{"formula": "TiMn5Ga3Sn", "sg": "Cm", "xc": "r2SCAN+rVV10", "total magnetic moment per atom [μ_B/atom]": 1.58}
{"formula": "Cs3BP2", "sg": "C2/c, No. 15", "xc": "r2SCAN+rVV10", "total magnetic moment per atom [μ_B/atom]": 0.00}
{"formula": "YRh3Si2", "sg": "P6/mmm, No. 191", "xc": "r2SCAN meta-GGA", "total magnetic moment per atom [μ_B/atom]": 0.00}
{"formula": "Co2Mn3F10", "sg": "C2/m, No. 12", "xc": "r2SCAN+U", "total magnetic moment per atom [μ_B/atom]": 0.60}
{"formula": "CaMgSn2N4", "sg": "R-3m, No. 166", "xc": "r2SCAN meta-GGA", "total magnetic moment per atom [μ_B/atom]": 0.00}
{"formula": "Zr2BeSiSb2", "sg": "P-4m2, No. 115", "xc": "r2SCAN meta-GGA", "remark": "the magnetic order is undecided", "total magnetic moment per atom [μ_B/atom]": 0.17}
{"formula": "Mg3(BO3)(OH)3", "sg": "P63/m", "xc": "r2SCAN+rVV10", "total magnetic moment per atom [μ_B/atom]": 0.00}
{"formula": "Hf3Ir5B2", "sg": "P4/mbm, No. 127", "xc": "GGA-PBE", "total magnetic moment per atom [μ_B/atom]": 0.00}
{"formula": "C14 Laves phase NbFe2", "sg": "P63/mmc, No. 194", "xc": "r2SCAN meta-GGA", "total magnetic moment per atom [μ_B/atom]": 1.48}
{"formula": "LiMnGeF7", "sg": "Pnn2, No. 34", "xc": "r2SCAN+rVV10", "total magnetic moment per atom [μ_B/atom]": 0.00}
{"formula": "Tl2SnF6", "sg": "P-3m1, No. 164", "xc": "GGA-PBE", "total magnetic moment per atom [μ_B/atom]": 0.00}
{"formula": "CdBe3Te4", "sg": "I-42m, No. 121", "xc": "r2SCAN+rVV10", "total magnetic moment per atom [μ_B/atom]": 0.00}
{"formula": "Zr6CI12", "sg": "R-3, No. 148", "xc": "r2SCAN+rVV10", "total magnetic moment per atom [μ_B/atom]": 0.00}
{"formula": "sodium cobalt phosphate (NaCoPO4)", "sg": "P21, No. 4", "xc": "GGA-PBE", "total magnetic moment per atom [μ_B/atom]": 0.00}
{"formula": "NbReO6", "sg": "P21/m, No. 11", "xc": "r2SCAN+rVV10", "total magnetic moment per atom [μ_B/atom]": 0.00}
{"formula": "K2PtAs2", "sg": "Cmcm, No. 63", "xc": "HSEsol", "total magnetic moment per atom [μ_B/atom]": 0.00}
{"formula": "BiPoF", "sg": "P3m1", "xc": "r2SCAN+rVV10", "total magnetic moment per atom [μ_B/atom]": 0.00}
{"formula": "iron(II) oxide (FeO)", "sg": "P42/mmc, No. 131", "xc": "r2SCANh", "total magnetic moment per atom [μ_B/atom]": 0.00}
{"formula": "Ti3Ru3SiSb2", "sg": "P-62m, No. 189", "xc": "r2SCAN meta-GGA", "total magnetic moment per atom [μ_B/atom]": 0.00}
{"formula": "RbVCl3", "sg": "P63/mmc", "xc": "r2SCAN+rVV10", "total magnetic moment per atom [μ_B/atom]": 0.00}
{"formula": "w-boron nitride", "sg": "P63mc, No. 186", "xc": "GGA-PBE", "total magnetic moment per atom [μ_B/atom]": 0.00}
{"formula": "Y2Co2Ni15", "sg": "P63/mmc", "xc": "r2SCAN meta-GGA", "total magnetic moment per atom [μ_B/atom]": 0.60}
{"formula": "CsTiO2", "sg": "I-4, No. 82", "xc": "r2SCAN+U", "total magnetic moment per atom [μ_B/atom]": 0.25}
{"formula": "AlVBO4", "sg": "Pnma, No. 62", "xc": "r2SCAN meta-GGA", "total magnetic moment per atom [μ_B/atom]": 0.00}
{"formula": "LaMg2Si2", "sg": "P4/mmm", "xc": "GGA-PBE", "total magnetic moment per atom [μ_B/atom]": 0.00}
{"formula": "MnScTiO4", "sg": "C2/c, No. 15", "xc": "r2SCAN+U+rVV10", "total magnetic moment per atom [μ_B/atom]": 0.00}
{"formula": "tetragonal CsPb2Br5", "sg": "I4/mcm, No. 140", "xc": "r2SCANh", "total magnetic moment per atom [μ_B/atom]": 0.00}
{"formula": "iron(II) fluoride (FeF2)", "sg": "P2/m, No. 10", "xc": "r2SCAN+U", "total magnetic moment per atom [μ_B/atom]": 0.44, "experiment": "FeF2 (amorphous): saturation moment per atom = 1.3 μB (film, approximate; saturated at high field, below 21 K, magnetization)"}
{"formula": "Ni2Ir2Be3B", "sg": "Cmmm", "xc": "GGA-PBE", "total magnetic moment per atom [μ_B/atom]": 0.00}
{"formula": "ε-zirconium dihydride", "xc": "GGA-PBE", "total magnetic moment per atom [μ_B/atom]": 0.00}
{"formula": "Ni2CoSe2", "sg": "C2, No. 5", "xc": "r2SCAN meta-GGA", "total magnetic moment per atom [μ_B/atom]": 0.00}
{"formula": "LaO(NO3)", "sg": "Pmmn", "xc": "r2SCAN+D4", "total magnetic moment per atom [μ_B/atom]": 0.00}